When Bi-doped Si3Ge (P-4m2, 6.25% of Ge sites substituted, 7.5×10²⁰ cm⁻³) (non-SOC calculation, ordered alloy host at its undoped r2SCAN lattice constants, periodic neutral impurity array) is calculated with LAK on r2SCAN geometries (remark: the same calculation in HSE06 missed its lab check; the sampled k-points may miss some valleys), the Fermi level position above the VBM is 1.226 eV, the electron Drude effective mass is 0.454 m0 and the unscreened free-carrier plasma energy is 1.51 eV.
We ran r²SCAN on InGaZnO4 (R3m) with Sn on 25% of the In sites (3.1×10²¹ cm⁻³) (crystal with Ga and Zn in separate layers, periodic array of neutral dopants, at the undoped r2SCAN lattice, no spin-orbit coupling) (remark: the same calculation in HSE06 missed its lab check; the Fermi level is uncertain) and found that its Fermi level position above the VBM is 3.436 eV and its absorption-edge blueshift is 1.691 eV.
When 3C-SiC (F-43m) with Sb on 3.12% of the Si sites (1.5×10²¹ cm⁻³) (periodic array of neutral dopants, at the undoped r2SCAN lattice, no spin-orbit coupling) is calculated with LAK on r2SCAN geometries (remark: the same calculation in HSE06 missed its lab check), the Fermi level position above the VBM is 2.690 eV, the electron Drude effective mass is 0.380 m0 and the unscreened free-carrier plasma energy is 2.34 eV.
We ran HSE06 on r2SCAN geometries on Sn-substituted InAs (F-43m, 3.12% Sn occupancy on the In site, 5.6×10²⁰ cm⁻³) (periodically arranged neutral impurities, cell dimensions from r2SCAN+rVV10 for the undoped crystal, no spin-orbit interaction) (remark: this method missed its lab check; the Fermi level is uncertain; the sampled k-points may miss some valleys) and found that its Fermi level position above the VBM is 1.666 eV and its absorption-edge blueshift is 1.393 eV.